DFT results

| compound | symmetry | method | remark | hole mass (harmonic mean over directions) [m_e] |
|---|---|---|---|---|
| ordered CdGe₀.₅Si₀.₅As₂ | I4̄ | SOGGA | doubtful: the gap is so narrow that the bands may be inverted | 0.053 |
| PbAg2Se2 | P-3m1 | r2SCAN meta-GGA | doubtful | 0.771 |
| ScNa₂SbS₄ | P2/m | r2SCAN meta-GGA | doubtful | 0.781 |
| Cd₃BeTe₂Se₂ | Cmm2 | MS2 | doubtful | 0.573 |